Calculated properties

We ran r2SCAN+rVV10 on amorphous Si₂₃.₉Al₈.₃B₃.₈Y₁.₉O₄₈.₄N₁₃.₇ (remark: a learned potential made the glass) and found that its density (d) is 2.677 g cm⁻³, its Young's modulus (Y) is 106 GPa, its mean cation coordination number is 4.00, its mean bond distance is 1.717 Å and its formation energy relative to the pure elements is -2.53 eV/atom. We ran r²SCAN on amorphous Ta86Bi14 oxide (remark: a learned potential made the glass) and found that its static k value is 19.4. When amorphous Sb40As15Se33S12 is calculated with r²SCAN (remark: a learned potential made the glass), the static k value is 26.9. We ran r²SCAN on amorphous germanium-tellurium-selenium (36 at.% Ge, 50 at.% Te and 14 at.% Se) (remark: a learned potential made the glass) and found that its static k value is 21.2. We ran r2SCAN with HSE06's shift on amorphous B₁₈.₂Si₁₈.₂O₆₃.₆ (remark: a learned potential made the glass) and found that its calculated Tauc optical gap is 8.16 eV and its index of refraction at 633 nm is 1.461. We ran r2SCAN+rVV10 on amorphous silver-germanium-tellurium-selenium (7 at.% Ag, 26 at.% Ge, 22 at.% Te and 45 at.% Se) (remark: a learned potential made the glass) and found that its density (d) is 5.029 g cm⁻³, its Young's modulus (Y) is 22.2 GPa, its mean number of nearest neighbours is 2.92, its mean bond distance is 2.544 Å and its formation energy relative to the pure elements is -0.0842 eV/atom. We ran r2SCAN+rVV10 on amorphous Si₂₀.₈B₁₂.₂Al₂.₉O₆₄.₂ (remark: a learned potential made the glass) and found that its density (d) is 2.173 g cm⁻³, its Young's modulus (Y) is 52.1 GPa, its mean cation coordination number is 3.67, its mean bond distance is 1.559 Å and its formation energy relative to the pure elements is -2.83 eV/atom. When amorphous Sb25Ge21Se29Te25 is calculated with r2SCAN with HSE06's shift (remark: a learned potential made the glass), the index of refraction at 1550 nm is 4.243. We ran r2SCAN+rVV10 on amorphous IGZO (Zn:In:Ga = 66:20:14) (remark: a learned potential made the glass) and found that its density (d) is 5.797 g cm⁻³, its Young's modulus (Y) is 97.8 GPa, its mean cation coordination number is 4.41, its mean bond distance is 2.010 Å and its formation energy relative to the pure elements is -1.66 eV/atom. When amorphous Si₂₁.₂Ta₇.₇Hf₁.₆Zr₁.₆O₆₇.₉ is calculated with r2SCAN with HSE06's shift (remark: a learned potential made the glass), the calculated Tauc optical gap is 5.27 eV and the index of refraction at 633 nm is 1.667. We ran r²SCAN on amorphous arsenic-selenium-sulfur (13 at.% As, 56 at.% Se and 31 at.% S) (remark: a learned potential made the glass) and found that its static k value is 7.13. When amorphous Si₂₀.₉La₇.₄B₅.₃Zr₁.₈O₆₄.₅ is calculated with r2SCAN+rVV10 (remark: a learned potential made the glass), the density (d) is 3.333 g cm⁻³, the Young's modulus (Y) is 59.9 GPa, the mean cation coordination number is 4.54, the mean bond distance is 1.913 Å and the formation energy relative to the pure elements is -3.11 eV/atom. When amorphous Si70Mg30 oxynitride with 49% N is calculated with r2SCAN with HSE06's shift (remark: a learned potential made the glass), the calculated Tauc optical gap is 5.03 eV and the index of refraction at 633 nm is 1.808. When amorphous Zn46In32Ga22 oxide is calculated with r2SCAN with HSE06's shift (remark: a learned potential made the glass), the index of refraction at 633 nm is 2.051. When amorphous germanium-silicon-tellurium-sulfur (10 at.% Ge, 19 at.% Si, 57 at.% Te and 14 at.% S) is calculated with r2SCAN with HSE06's shift (remark: a learned potential made the glass; this method failed a lab check: Tauc gap, between like materials), the calculated Tauc optical gap is 0.828 eV. When amorphous Zn₂₉.₂Ge₆.₂W₅.₈O₅₈.₈ is calculated with r2SCAN with HSE06's shift (remark: a learned potential made the glass), the calculated Tauc optical gap is 3.47 eV and the index of refraction at 633 nm is 1.969.